Simulation summary

Within DLPNO-CCSD(T)/CBS//B3LYP-D4 plus ωB97M-V/SMD solvation with no outer waters and a literature proton hydration energy, the aqueous equilibrium [Co(H3SiO4)(H2O)5]²⁺ ⇌ [Co(H3SiO4)(OH)(H2O)4]⁺ + H⁺ (ligand, in any protonation state: silicate) (remark: the same calculation in ωB97M-V/SMD missed its lab check; the method's mean absolute error on like measurements is 4.4 log units) is found to have a −log₁₀ K$_a$ (T = 25 °C) of -2.2. The etch step *Al + *OH + HCl(g) → *Al-Cl + H2O(g) (HCl turning OH into H2O) on AlN(0001), with OH on three in four of the top Al atoms and H2O on the rest (1.00 nm² cell) was studied in r²SCAN+rVV10 (remark: not checked against measurements; a higher saddle may lie on the way; other bonds change too; the polar slab has an unscreened field; the saddle covers only a later part of the step; the saddle may be that of another motion; the surface is metastable, as it has a lower form), where its barrier height above the first point on the reaction path equals 0.51 eV and its transition-state energy minus the sum of the isolated reactant energies equals -0.36 eV.